| formula | space group | system | theory | result |
|---|---|---|---|---|
| 3R-NbSe$_{2}$ | R3m | - | PBEsol+DMFT | largest lasting moment of a d shell in the paramagnet 0.284 μB; largest instantaneous moment of a d shell 1.712 μB; mass enhancement of the quasiparticles 1.194 |
| N2 Nb1 V1 | Pmm2 | periodic 3/3 multilayer | PBEsol+DMFT | largest lasting moment of a d shell in the paramagnet 0.068 μB; largest instantaneous moment of a d shell 1.675 μB; mass enhancement of the quasiparticles 1.139 |
| CsVS2 | C2/c | -3% uniaxial strain along [010], other dimensions held | PBEsol+DMFT | largest lasting moment of a d shell in the paramagnet 0.780 μB; largest instantaneous moment of a d shell 1.847 μB; mass enhancement of the quasiparticles 1.996 |
| S2 Sn1 Te2 Ti1 | C2 | - | PBEsol+DMFT | largest lasting moment of a d shell in the paramagnet 0.000 μB; largest instantaneous moment of a d shell 1.492 μB |
| Hf2 N2 Nb1 V1 | Pm | - | PBEsol+DMFT | largest lasting moment of a d shell in the paramagnet 0.207 μB; largest instantaneous moment of a d shell 1.841 μB; mass enhancement of the quasiparticles 1.169 |
| C1 Ca1 Ni1 | P4$_{2}$/mmc | in the CaNiN lattice | PBEsol+DMFT | largest lasting moment of a d shell in the paramagnet 0.000 μB; largest instantaneous moment of a d shell 0.923 μB; mass enhancement of the quasiparticles 1.065 |
| As2 Ni2 Sr1 | I4/mmm | - | PBEsol+DMFT | largest lasting moment of a d shell in the paramagnet 0.063 μB; largest instantaneous moment of a d shell 0.966 μB; mass enhancement of the quasiparticles 1.272 |
| Co1 Ge4 Hf2 Ti1 V4 | Amm2 | at 10 GPa | PBEsol+DMFT | largest lasting moment of a d shell in the paramagnet 0.372 μB; largest instantaneous moment of a d shell 1.830 μB; mass enhancement of the quasiparticles 1.324 |